First-principles data

Task: estimate the HSE06 result for CeHf7O16 [P1].
Answer: ΔEf -3.57 eV/atom